1. Ni3B(010) [Pnma] with a LaSe(100) [Fm-3m] overlayer: r²SCAN+rVV10 W_sep 2.97 J m-2, minimum atom–atom distance between film and substrate 2.32 Å, ΔΦ (LaSe relative to Ni3B) -2.00 eV
2. Pt(001) on BaO-ended BaZrO3(001) (cubic perovskite structure): r²SCAN+rVV10 (remark: this method failed a lab check: a work of adhesion's change between two substrates) W_sep 1.35 J m-2, adhesion work (no more than twice the surface energy of the metal) 1.35 J m-2, contact angle (CA) 117 deg
3. TiN(001) on B-terminated MgB2(0001) (aluminium diboride type): r²SCAN+rVV10 metal–substrate distance 2.23 Å
4. Bi4Si3O12(100) [I-43d] covered by SiO2(001) [P41212]: r²SCAN+rVV10 with HSE06 band edges VBO (SiO2 relative to Bi4Si3O12) -1.11 eV